Simulation summary

When TaNb₃N₄ (tantalum niobium nitride) (R3̄m, #166) is calculated with PBEsol, the cell volume per atom is 10.5 Å3/atom.
We ran PBEsol on TiSnSe4 (Imma) (-2.25% biaxial strain in the (001) plane) and found that its cell volume per atom is 23.4 Å3/atom.